Task: estimate the optB88-vdW//rev-vdW-DF2 result for the reaction C6H6* → CHCHCHCHCHCH* on Cu(111) (remark: the same calculation in rev-vdW-DF2 missed its lab check).
Answer: activation energy (Ea) relative to the adsorbed reactant state 2.44 eV and transition-state energy relative to the gas-phase reactant 1.76 eV

Task: estimate the r2SCAN+rVV10//rev-vdW-DF2 result for the reaction CF2O* → CF2* + O* on W(110) (remark: the same calculation in rev-vdW-DF2 missed its lab check).
Answer: activation energy (Ea) relative to the adsorbed reactant state 0.04 eV and transition-state energy relative to the gas-phase reactant -1.57 eV

Q: What does optB88-vdW//rev-vdW-DF2 give for the reaction SiHI3* → SiI3* + H* on Si-terminated TaSi2(10-12) (remark: the same calculation in rev-vdW-DF2 missed its lab check)?
A: The activation energy (Ea) relative to the adsorbed reactant state is 0.19 eV and the transition-state energy relative to the gas-phase reactant is -0.58 eV.

Task: estimate the rev-vdW-DF2 result for EtCpH* → EtCp* + H* on the Rh(111) surface (EtCpH: 1-ethylcyclopentadiene) (remark: this method missed its lab check).
Answer: activation energy (Ea) relative to the adsorbed reactant state 0.29 eV and transition-state energy relative to the gas-phase reactant -2.13 eV

Task: estimate the optB88-vdW//rev-vdW-DF2 result for *SiH2F → *SiHF + *H on the Si/Ti-terminated Ti5Si3(0001) facet (remark: the same calculation in rev-vdW-DF2 missed its lab check; the program warned about an electronic state).
Answer: activation energy (Ea) relative to the adsorbed reactant state 0.50 eV

Q: What does optB88-vdW//rev-vdW-DF2 give for the reaction IrO(MeCp)* → IrO* + (MeCp)* on Ir(211) (remark: the same calculation in rev-vdW-DF2 missed its lab check)?
A: The activation energy (Ea) relative to the adsorbed reactant state is 0.30 eV.

Task: estimate the RPBE//rev-vdW-DF2 result for the reaction SiClI2* → SiI2* + Cl* on Si-terminated NbSi2(10-12).
Answer: activation energy (Ea) relative to the adsorbed reactant state 0.35 eV

Task: estimate the optB88-vdW//rev-vdW-DF2 result for cyclo[C(CH2CH3)(O)CHCHCHCH]* → CH3CH2C(O)CHCHCHCH* on Co(0001) (remark: the same calculation in rev-vdW-DF2 missed its lab check).
Answer: activation energy (Ea) relative to the adsorbed reactant state 0.42 eV